First-principles data

We ran RPBE on gallium oxide (space group R-3c, no. 167) (corundum structure, (0001)[2-1-10] shear, all other stress components relaxed) and found that its shear force per unit deformed area at 14% shear strain is 5.97 GPa, its shear force per unit deformed area at 14.4% shear strain is 5.45 GPa, its shear force per unit deformed area at 14.9% shear strain is 0.51 GPa, its shear force per unit deformed area at 15.8% shear strain is -0.70 GPa and its shear force per unit deformed area at 17.5% shear strain is -1.63 GPa.
When barium titanate (space group P4mm, no. 99) (tetragonal perovskite, sheared along [100] on the (011) plane, otherwise stress-free) is calculated with r²SCAN (remark: in r2SCAN the structure is unstable, or nearly so, even before it's strained), the shear force per unit deformed area at 14% shear strain is 12.4 GPa, the shear force per unit deformed area at 15.8% shear strain is 12.8 GPa, the shear force per unit deformed area at 17.5% shear strain is 12.7 GPa and the shear force per unit deformed area at 21% shear strain is 11.4 GPa.
When boron nitride (space group P6$_3$/mmc, no. 194) (layered hexagonal, shear on the (0001) plane toward [1-100], all other stress components held at zero) is calculated with optB88-vdW, the shear force per unit deformed area at 9.2% shear strain is 0.32 GPa, the shear force per unit deformed area at 9.6% shear strain is 0.31 GPa, the shear force per unit deformed area at 10.5% shear strain is 0.28 GPa and the shear force per unit deformed area at 14% shear strain is 0.00 GPa.
When aluminum phosphide (space group F-43m, no. 216) (fully relaxed (111)[11-2] shear deformation) is calculated with RPBE, the shear force per unit deformed area at 42% shear strain is 6.68 GPa and the shear force per unit deformed area at 45.5% shear strain is 6.42 GPa.
When an ordered alloy formed by replacing 1 out of every 16 Si atoms with Te in silicon (space group Fd-3m, no. 227) (Si$_{15}$Te (R3m), uncharged cell, pure shear stress on (111) along [11-2], other stresses zero) is calculated with r²SCAN (remark: the structure may change to another form before the highest stress; the cell distorts with no load, and only one orientation of that was followed; a metastable form, as the cell has a lower one with no load), the shear force per unit deformed area at 10.5% shear strain is 2.56 GPa, the shear force per unit deformed area at 14% shear strain is 3.22 GPa, the shear force per unit deformed area at 17.5% shear strain is 3.86 GPa, the shear force per unit deformed area at 21% shear strain is 4.53 GPa, the shear force per unit deformed area at 24.5% shear strain is 5.31 GPa and the shear force per unit deformed area at 28% shear strain is 6.09 GPa.
We ran PBEsol on cobalt (space group Fm-3m, no. 225) (fully relaxed (111)[-1-12] shear deformation) (remark: past the first instability in PBEsol) and found that its shear force per unit deformed area at 17.5% shear strain is 17.4 GPa, its shear force per unit deformed area at 21% shear strain is 19.4 GPa, its shear force per unit deformed area at 24.5% shear strain is 19.6 GPa, its shear force per unit deformed area at 28% shear strain is 19.3 GPa and its shear force per unit deformed area at 31.5% shear strain is 19.1 GPa.
We ran rev-vdW-DF2 on tungsten diselenide (space group P6$_3$/mmc, no. 194) (2H, (0001)[2-1-10] shear, all other stress components relaxed) and found that its shear force per unit deformed area at 1.4% shear strain is 0.19 GPa, its shear force per unit deformed area at 3.5% shear strain is 0.43 GPa, its shear force per unit deformed area at 5.2% shear strain is 0.54 GPa, its shear force per unit deformed area at 6.1% shear strain is 0.57 GPa, its shear force per unit deformed area at 7% shear strain is 0.57 GPa and its shear force per unit deformed area at 7.9% shear strain is 0.57 GPa.
We ran RPBE on platinum dialuminide (space group Fm-3m, no. 225) (fluorite structure, P = −2 GPa, (001)[110] shear, remaining stress components relaxed, shear stress and strain measured from the hydrostatically stretched reference) (remark: past the first instability in r2SCAN) and found that its shear force per unit deformed area at 14% shear strain is 5.60 GPa, its shear force per unit deformed area at 17.5% shear strain is 6.56 GPa, its shear force per unit deformed area at 21% shear strain is 7.12 GPa, its shear force per unit deformed area at 24.5% shear strain is 7.83 GPa, its shear force per unit deformed area at 28% shear strain is 8.61 GPa and its shear force per unit deformed area at 31.5% shear strain is 9.41 GPa.
We ran r²SCAN on niobium nitride (space group Fm-3m, no. 225) (fully relaxed (110)[001] shear deformation) (remark: in r2SCAN the structure is unstable, or nearly so, even before it's strained) and found that its shear force per unit deformed area at 1.4% shear strain is 0.92 GPa, its shear force per unit deformed area at 3.5% shear strain is 2.49 GPa, its shear force per unit deformed area at 7% shear strain is 5.60 GPa, its shear force per unit deformed area at 10.5% shear strain is 8.12 GPa, its shear force per unit deformed area at 14% shear strain is 9.91 GPa and its shear force per unit deformed area at 14.9% shear strain is 10.0 GPa.
When cadmium telluride (space group F-43m, no. 216) (fully relaxed (110)[1-10] shear deformation) is calculated with PBEsol, the shear force per unit deformed area at 1.4% shear strain is 0.12 GPa, the shear force per unit deformed area at 3.5% shear strain is 0.30 GPa, the shear force per unit deformed area at 7% shear strain is 0.59 GPa, the shear force per unit deformed area at 10.5% shear strain is 0.86 GPa, the shear force per unit deformed area at 14% shear strain is 1.10 GPa and the shear force per unit deformed area at 17.5% shear strain is 1.32 GPa.
When Cu$_6$Sn$_5$ (space group C2/c, no. 15) (η′-phase structure, axes b < c < a, β = 98°, in shear on (110) along [1-10], other stresses relaxed) is calculated with r²SCAN, the shear force per unit deformed area at 1.4% shear strain is 0.64 GPa, the shear force per unit deformed area at 3.5% shear strain is 1.58 GPa, the shear force per unit deformed area at 7% shear strain is 2.99 GPa, the shear force per unit deformed area at 10.5% shear strain is 4.14 GPa, the shear force per unit deformed area at 14% shear strain is 5.08 GPa and the shear force per unit deformed area at 17.5% shear strain is 5.52 GPa.
We ran PBEsol on Si2N2O (space group Cmc21) (sinoite structure, axes c < b < a, in shear on (001) along [110], other stresses relaxed) and found that its shear force per unit deformed area at 21% shear strain is 13.6 GPa, its shear force per unit deformed area at 24.5% shear strain is 15.5 GPa, its shear force per unit deformed area at 26.2% shear strain is 16.2 GPa and its shear force per unit deformed area at 28% shear strain is 16.6 GPa.